First-principles data

Q: What does r²SCAN on r²SCAN+rVV10 geometries give for HfS2 (P-3m1) with 2.08% of the S sites occupied by N (6.2×10²⁰ cm⁻³) (neutral dopants periodically arranged in the layered bulk, cell fixed to the undoped r2SCAN+rVV10 one, spin-orbit interaction omitted) (remark: not checked against measurements)?
A: The depth of the Fermi level below the VBM (pristine host, same hole density, compensating jellium) is 0.124 eV.